{"formula": "bare Co(0001)", "case": "S atom (bonded to 3 Co of the surface) of reacted COS (split into CO (on Co) and S (on Co)), coverage 1.19 per nm²", "xc": "r²SCAN ΔSCF on r²SCAN+rVV10 geometries", "remark": "not checked against measurements; other products may be lower", "BE(S 2p3/2) + Φ(adsorbate-free surface) − BE(S 2p3/2, S bonded to C in COS gas) [eV]": -4.82, "S 2p3/2 BE shift, initial-state part (adsorbate-free surface WF added, reference: S bonded to C in gas-phase COS) [eV]": -0.39, "S 2p3/2 BE shift due to final-state effects, referenced to S bound to C in COS vapor (WF of the adsorbate-free surface added to the BE) [eV]": -4.43}
{"formula": "N on Si's site with added H near the interface of Si3N4 on Si(001)", "case": "2.1 Å into the Si from interface 1", "xc": "HISS", "remark": "one site in one model; one charge is only metastable; includes a wider rearrangement of the stack; its depth differs with its charge; the same calculation in HSE06 missed its lab check", "(0/-1) charge transition level above the Si VBM [eV]": 1.85, "(-1/-2) charge transition level above the Si VBM [eV]": 2.10}
{"formula": "cassiterite (SnO2)", "case": "Cr dopant on a Sn site (Cr_Sn), q = +2, S = 1, near-C2v point group", "xc": "DD-PBE0 on HSE06 geometries", "summed spin population Σρ(Cr) [electrons]": 1.18, "summed spin population Σρ(O) [electrons]": 0.80, "summed spin population Σρ(Sn) [electrons]": 0.02}
{"formula": "metathesis reaction Sn(CH3)4 + SiCl(CH3)3 → Sn(CH3)3Cl + Si(CH3)4 in the gas phase", "xc": "transition-state theory with Eckart tunneling on PBE0-D3(BJ)//ωB97X-D3(BJ)", "remark": "not checked against measurements", "common logarithm of the high-pressure limiting rate coefficient in cm³ molecule⁻¹ s⁻¹ at 100 °C": -42.2, "common logarithm of the high-pressure limiting rate coefficient in cm³ molecule⁻¹ s⁻¹ at 200 °C": -36.5, "common logarithm of the high-pressure limiting rate coefficient in cm³ molecule⁻¹ s⁻¹ at 300 °C": -32.7, "common logarithm of the high-pressure limiting rate coefficient in cm³ molecule⁻¹ s⁻¹ at 400 °C": -30.0}